Calculated properties

| formula | space group | theory | formation energy [eV atom⁻¹] |
|---|---|---|---|
| AuInSeTe | R3m | PET-OMat-S (machine-learned potential) | -0.26 |